First-principles data

Calculations on orthorhombic intermetallic RhZn5 (Immm, No. 71) with the RPA on a reaction (on r²SCAN's orbitals) yield an energy to give off solid Zn by the RPA of 0.02 eV per Zn atom.

With the RPA on a reaction (on r²SCAN's orbitals), we obtain for Rh3Zn5 (Cmmm) an energy to give off solid Zn by the RPA of 0.28 eV per Zn atom.